Computed values

## GdCl3 (space group P63/m)
r2SCAN results
effective DOS Nv (T = 300 K): 3.1e+20 cm⁻³
spacing between the uppermost valence band and the next one of like spin: 0.00 eV
energy separation between the spin-up and spin-down valence-band maxima: 0.00 eV

## MnFe2Rh9 (space group P4/mmm)
r2SCAN results
Mn 3d PDOS at EF (states/eV/Mn atom): 0.46
Fe 3d PDOS at EF (states/eV/Fe atom): 0.46
Rh 4d PDOS at EF (states/eV/Rh atom): 0.93